DFT results

According to r2SCAN+rVV10+SOC, an atomically thin sheet of HfTaSe2Te2 in No. 10 (2 ML) has a work function φ of 4.7 eV.
According to r2SCAN+D3(BJ), the (11-20) surface plane of MgSc4PdCu2 in No. 166 (7.0 Å slab) has a work function φ of 3.7 eV.
At the hybrid DFT (HSE06) level, a film, in (001) orientation, of Ti3Zn2O (~8 Å thick, indexed on the ordered crystal's axes, outermost Ti replaced by Cr) (remark: doubtful) shows a work function φ of 4.0 eV.
According to hybrid DFT (HSE06), the (100) surface plane of ScPdAuAg in No. 119 (6.0 Å slab) has a work function φ of 4.1 eV.
At the SG4 level, the (110) surface plane of HgTl in No. 221 (8.0 Å slab) (remark: doubtful) shows a work function φ of 3.8 eV.
According to hybrid DFT (HSE06), the (110) surface plane of BaLa3 in No. 123 (10.5 Å slab) has a work function φ of 2.4 eV.
According to vdW-DF2, the (110) surface plane of CoNi3 in No. 123 (5.2 Å slab) has a work function φ of 4.6 eV.
At the DFT (r2SCAN) level, the (10-10) surface of CoCuSn6 in R-3 (3.5 Å film) shows a work function φ of 4.5 eV.
According to r2SCAN+rVV10, the (110) surface plane of Ti4MoCo3 in No. 123 (10.7 Å slab) has a work function φ of 4.3 eV.
According to optB88-vdW, the (110) surface of WPd5Cu4 in P4/mmm (7.9 Å film) has a work function φ of 5.1 eV.
At the DFT-PBEsol level, the (0001) surface of Ti2Ni2Zn3 in R-3m (12.4 Å film) shows a work function φ of 4.4 eV.
At the hybrid DFT (HSE06) level, the (110) surface plane of TiTaMo2 in No. 99 (11.1 Å slab) shows a work function φ of 4.6 eV.